SrMg$_{9}$Ag$_{2}$ (I4$_{1}$/amd)
functional: DFT-r2SCAN
free-carrier plasma energy without interband screening: 3.79 eV
minimum unscreened ħω_p over polarizations: 2.90 eV
lowest plasmon energy: 9.70 eV
−Re(ε)/Im(ε) at a wavelength of 633 nm: 1.2
fraction of incident sunlight absorbed by an opaque specimen: 22 %
daylight transmission at 10 nm thickness: 26 %

β-strontium disilicide (I4$_{1}$/amd)
functional: DFT-r2SCAN
free-carrier plasma energy without interband screening: 3.65 eV
minimum unscreened ħω_p over polarizations: 2.86 eV
lowest plasmon energy: 13.89 eV
−Re(ε)/Im(ε) at a wavelength of 633 nm: 0.33
fraction of incident sunlight absorbed by an opaque specimen: 44 %
daylight transmission at 10 nm thickness: 42 %

NbSeS (P-6m2)
functional: r²SCAN+rVV10
free-carrier plasma energy without interband screening: 1.76 eV
minimum unscreened ħω_p over polarizations: 1.41 eV
lowest plasmon energy: 0.52 eV
width of the transparent region above the plasmon frequency: 0.36 eV
fraction of incident sunlight absorbed by an opaque specimen: 67 %
daylight transmission at 10 nm thickness: 49 %

CaZn3Al2 (Cmcm)
functional: DFT-r2SCAN
free-carrier plasma energy without interband screening: 4.23 eV
minimum unscreened ħω_p over polarizations: 2.73 eV
lowest plasmon energy: 12.49 eV
−Re(ε)/Im(ε) at a wavelength of 633 nm: 0.15
fraction of incident sunlight absorbed by an opaque specimen: 33 %
daylight transmission at 10 nm thickness: 10 %

Mg6CuAg (I4/mmm)
functional: DFT-r2SCAN
free-carrier plasma energy without interband screening: 7.30 eV
minimum unscreened ħω_p over polarizations: 7.12 eV
lowest plasmon energy: 10.72 eV
−Re(ε)/Im(ε) at a wavelength of 633 nm: 1.5
fraction of incident sunlight absorbed by an opaque specimen: 17 %
daylight transmission at 10 nm thickness: 19 %

YCu$_{6}$Ga$_{4}$ (P-6m2)
functional: DFT-r2SCAN
free-carrier plasma energy without interband screening: 5.58 eV
minimum unscreened ħω_p over polarizations: 5.19 eV
lowest plasmon energy: 14.42 eV
−Re(ε)/Im(ε) at a wavelength of 633 nm: 0.54
fraction of incident sunlight absorbed by an opaque specimen: 32 %
daylight transmission at 10 nm thickness: 27 %

YScAgGa (F-43m)
functional: DFT-r2SCAN
free-carrier plasma energy without interband screening: 3.13 eV
lowest plasmon energy: 12.55 eV
fraction of incident sunlight absorbed by an opaque specimen: 49 %
daylight transmission at 10 nm thickness: 33 %
interband ε$_{2}$ averaged over 800–2500 nm: 30

pyrite copper disulphide
functional: DFT-r2SCAN
free-carrier plasma energy without interband screening: 4.41 eV
lowest plasmon energy: 1.90 eV
width of the transparent region above the plasmon frequency: 0.00 eV
fraction of incident sunlight absorbed by an opaque specimen: 53 %
daylight transmission at 10 nm thickness: 86 %
interband ε$_{2}$ averaged over 800–2500 nm: 8.4